Computed values

At the r2SCAN, of the electrons alone, at long wavelengths level, Rb2At6IBr (P1) shows a linear birefringence of 0.877 and an optical refractive index of 2.246.
According to HSE06, of the electrons alone, at long wavelengths, CsK2BiF6 (Pmmm) has a linear birefringence of 0.048 and an optical refractive index of 1.500.
At the r2SCAN, of the electrons alone level, Tl3HgBr5 (P4/mmm) shows a linear birefringence of 0.075 and an optical refractive index of 2.368.
According to r2SCAN, of the electrons alone, at long wavelengths, CdCN2 (R-3m) has a linear birefringence of 0.653 and an optical refractive index of 2.039.
According to HSE06, of the electrons alone, at long wavelengths, Ca2(CN2)F2 (P-1) has a linear birefringence of 0.307 and an optical refractive index of 1.664.
According to r2SCAN, of the electrons alone, at long wavelengths, Pb2SnTeSe2 (P-3m1) has a linear birefringence of 0.023 and an optical refractive index of 4.962.
According to r2SCAN, of the electrons alone, at long wavelengths, Ba2ZnSb2 (Ibam) has a linear birefringence of 0.359 and an optical refractive index of 3.187.
At the HSE06, of the electrons alone, at long wavelengths level, CsPb2Nb3O10 (P4/mmm) shows a linear birefringence of 0.187 and an optical refractive index of 2.174.
According to r2SCAN, of the electrons alone, at long wavelengths, NaLiZnBr4 (Pc) has a linear birefringence of 0.018 and an optical refractive index of 1.663.
At the r2SCAN, of the electrons alone, at long wavelengths level, NaAlSiSe4 (I222) shows a linear birefringence of 0.303 and an optical refractive index of 2.176.
According to r2SCAN, of the electrons alone, at long wavelengths, Ag2BiInTe4 (I-42m) has a linear birefringence of 0.100 and an optical refractive index of 3.221.
At the r2SCAN, of the electrons alone, at long wavelengths level, BaTiN2 (P4/nmm) shows a linear birefringence of 0.247 and an optical refractive index of 2.770.
At the r2SCAN, of the electrons alone level, RaPb2F6 (I4/mmm) shows a linear birefringence of 0.016 and an optical refractive index of 1.694.
According to HSE06, of the electrons alone, at long wavelengths, Cs3BiF6 (Fm-3m) has a linear birefringence of 0.000 and an optical refractive index of 1.480.
At the r2SCAN, of the electrons alone, at long wavelengths level, RbB2F7 (P1) shows a linear birefringence of 0.012 and an optical refractive index of 1.355.
According to r2SCAN, of the electrons alone, at long wavelengths, KAlF4 (P4/mbm) has a linear birefringence of 0.011 and an optical refractive index of 1.397.
At the r2SCAN, of the electrons alone, at long wavelengths level, KI3Cl2 (C2) shows a linear birefringence of 0.646 and an optical refractive index of 2.001.
At the r2SCAN, of the electrons alone, at long wavelengths level, Hg2SnBr6 (C2/m) shows a linear birefringence of 0.133 and an optical refractive index of 2.328.
At the r2SCAN, of the electrons alone, at long wavelengths level, Cd2GeSe4 (I-4) shows a linear birefringence of 0.027 and an optical refractive index of 2.663.
According to r2SCAN, of the electrons alone, TlPt2Se3 (P-3m1) has a linear birefringence of 0.011 and an optical refractive index of 4.468.
According to HSE06, of the electrons alone, at long wavelengths, Hg2WO2(TeO3)2 (C2/c) has a linear birefringence of 0.318 and an optical refractive index of 1.831.
According to r2SCAN, of the electrons alone, at long wavelengths, NaAuS (Cmcm) has a linear birefringence of 0.589 and an optical refractive index of 2.281.
According to r2SCAN, of the electrons alone, at long wavelengths, Ba2BiNbO6 (R-3) has a linear birefringence of 0.019 and an optical refractive index of 2.341.
According to r2SCAN, of the electrons alone, at long wavelengths, CsGaTe2 (I4/mcm) has a linear birefringence of 0.373 and an optical refractive index of 2.461.